Calculated properties

* Ba4PtO6 (space group R-3c): r2SCAN0 enthalpy of formation -2.37 eV per atom